Within HSE06 hybrid DFT, Ti-site Nb in K2TiBr4I2 [C2/m] (1 out of 4) (remark: doubtful) is found to have a calculated largest energy gap near the Fermi level of 1.507 eV.